Simulation summary

bare (100)-oriented silicon surface with asymmetric dimers in a primitive (2×2) pattern, Mo atom (bonded to 5 Cl) of intact adsorbed MoCl5, adsorbate coverage of 0.85 per nm² / r2SCAN on r2SCAN+rVV10 geometries (remark: may be in another magnetic state; at best metastable, as a reacted form is lower) / initial-state Bader charge of Mo (no core hole): 1.53 e / local spin moment ms(Mo) in the ground state: 0.88 μ_B